Crystal	Space group	Functional	Electron MFP at 300 K [nm]
LiCa2In	Fm-3m	phonons alone in PBEsol, at 300 K	8.0
Bi2Rb	#227	phonons alone in PBEsol, at 300 K	4.7
Cd2PdLa	#63	phonons alone in PBEsol, at 300 K	7.9
Sr2GaSi3	P3m1	phonons alone in PBEsol, at 300 K	3.8
LiPt2In	P4/mmm	phonons alone in PBEsol, at 300 K	23.9
PtSr2H6	#225	phonons alone in PBEsol, at 300 K	3.4
CrB-type yttrium monosilicide	-	phonons alone in PBEsol, at 300 K	8.3
RuYAsO	#129	phonons alone in PBEsol, at 300 K	10.7
Zr3B2N2	#166	phonons alone in PBEsol, at 300 K	13.8
PdRhMg2	#225	phonons alone in PBEsol, at 300 K	39.2
GaPt3Y2	#166	phonons alone in PBEsol, at 300 K	7.1
Au2ThSrGe2	#164	phonons alone in PBEsol, at 300 K	14.2
RhYH3	#63	phonons alone in PBEsol, at 300 K	15.6
Os2TaSc	#225	phonons alone in PBEsol, at 300 K	101.3
TlCdYCa	#216	phonons alone in PBEsol, at 300 K	13.6
In2RhLi	#225	phonons alone in PBEsol, at 300 K	11.5